Computed values

Task: estimate the DFT-r2SCAN result for the (112) surface of ZrNiZn4 (Cmcm) (no spin).
Answer: electron work function 4.32 eV